DFT results

Within GGA-PBEsol, the (001) surface of Mg2ZnO3 (space group Immm) (17.9 Å film) is found to have a specific surface energy of 2.2 J m-2.